| Crystal | Case | Theory | Remark | Shortest bond from adsorbate O to surface Hf [angstrom] | Shortest bond from adsorbate Al to surface O [angstrom] | Largest change in aluminum-oxygen bond length on adsorption [angstrom] | Largest change in aluminum-carbon bond length on adsorption [angstrom] | Largest change in carbon-oxygen bond length on adsorption [angstrom] |
|---|---|---|---|---|---|---|---|---|
| AlMe2(OiPr) adsorbed on aminated monoclinic HfO2(001), with 3.8 bridging NH2 and 3.8 bridging OH per nm² | coverage 0.95 per nm², intact | r2SCAN+rVV10 | the surface is metastable, as it has a lower form | 2.28 | 1.83 | 0.139 | 0.044 | 0.021 |